LiCu2Si (space group Fm-3m), (110) surface, thickness t = 4.0 Å / rMS-RPBEl (remark: doubtful) / D(E) averaged from about 0.2 eV below to about 0.2 eV above E_F 0.266 states/eV per atom
LaNiGe2 (space group Cmcm), (001) surface, thickness t = 8.4 Å / r²SCAN+rVV10 / D(E) averaged from about 0.2 eV below to about 0.2 eV above E_F 0.511 states/eV per atom
Ag3Sn, (0001)-oriented film, thickness t ≈ 7 Å / LDA (VWN) (remark: doubtful) / D(E) averaged from about 0.2 eV below to about 0.2 eV above E_F 0.323 states/eV per atom
Mg2PdAl (space group P63/mmc), (0001) surface, thickness t = 8.6 Å / HSE06 / D(E) averaged from about 0.2 eV below to about 0.2 eV above E_F 0.259 states/eV per atom
BaZn3Ga (space group I4mm), (100) surface, thickness t = 6.7 Å / HSE12s (remark: doubtful) / D(E) averaged from about 0.2 eV below to about 0.2 eV above E_F 0.569 states/eV per atom
Mn4GaAl5 (space group C2/m) / HSE06 / D(E) averaged from about 0.2 eV below to about 0.2 eV above E_F 0.296 states/eV per atom / spin polarization near E_F -18.15 % / maximum atom-resolved spin moment 3.605 μB
TiCo2P2 (space group P-3m1), (11-20) surface, 7.2 Å film / LDA / D(E) averaged from about 0.2 eV below to about 0.2 eV above E_F 1.060 states/eV per atom
Zr2NbAg, (110)-oriented film, thickness t ≈ 7 Å / r2SCAN / D(E) averaged from about 0.2 eV below to about 0.2 eV above E_F 1.354 states/eV per atom
WMoSi2 (space group P4mm), (110) surface, thickness t = 8.9 Å / PBEsol / D(E) averaged from about 0.2 eV below to about 0.2 eV above E_F 0.478 states/eV per atom
BaPtAuBiSb (space group P21/m), (100) surface, thickness t = 9.8 Å / MVS / D(E) averaged from about 0.2 eV below to about 0.2 eV above E_F 0.357 states/eV per atom
Hf2NbCN2 (space group I4mm), (110) surface, 11.2 Å film / vdW-DF3-opt1 / D(E) averaged from about 0.2 eV below to about 0.2 eV above E_F 0.325 states/eV per atom
NbPt8 (space group I4/mmm), (001) surface, thickness t = 5.9 Å / HSE06 / D(E) averaged from about 0.2 eV below to about 0.2 eV above E_F 0.650 states/eV per atom